DFT results

crystal; symmetry; case; theory; remark; result
4H-SiC; -; S substituting for C adjacent to a Si-on-C antisite, 4H polytype, charge +2, C1 symmetry, local vibrational mode: the 3rd highest of 3, mainly a stretch of Si-Si, in a phonon gap; r²SCAN; its lab check passed, but had no case like this; "²⁸Si→³⁰Si isotope shift of the harmonic frequency for the defect's Si atom -6.6 1/cm; harmonic LVM isotope shift, ³⁰Si substituted for ²⁸Si at one Si 2.15 Å from the defect's Si -5.7 1/cm"
zinc-blende InP; -; C substituting for P adjacent to Si substituting for In, charge 0, C3v symmetry, local vibrational mode: the highest of 6 found about its light atoms, shared by the defect's Si and C; r²SCAN; further local modes may be missing; "harmonic vibrational frequency shift on substituting ¹³C for the defect's ¹²C -20.6 1/cm; ²⁸Si→³⁰Si isotope shift of the harmonic frequency for the defect's Si atom -4.2 1/cm"
wurtzite GaN; P63mc; Mn on Ga's site next to S on N's site, charge +1, Cs symmetry, local vibrational mode: the 3rd highest of 3, in a phonon gap; r²SCAN; its lab check passed, but had no case like this; harmonic frequency shift Δω for ³⁴S relative to ³²S at the defect's sulfur site -7.2 1/cm
alpha-Al₂O₃; No. 167; Ge substituting for Al adjacent to Si substituting for Al, charge -2, C3 symmetry, local vibrational mode: the highest of 2, 2-fold degenerate; r²SCAN; its lab check passed, but had no case like this; ²⁸Si→³⁰Si isotope shift of the harmonic frequency for the defect's Si atom -11.9 1/cm
2H-MoS₂; No. 194; C substituting for S adjacent to C substituting for S, 2H polytype, at the measured lattice, charge -2, D3h symmetry, local vibrational mode: the highest of 4, shared by the defect's C and C; r²SCAN; -; change in harmonic wavenumber when both of the defect's carbon-12 atoms are replaced by carbon-13 -26.2 1/cm
romarchite (SnO); -; In substituting for Sn adjacent to N substituting for O, charge 0, Cs symmetry, local vibrational mode: the 2nd highest of 2; r²SCAN; its lab check passed, but had no case like this; harmonic wavenumber shift Δν for ¹⁵N-for-¹⁴N substitution at the defect's nitrogen atom -12.7 1/cm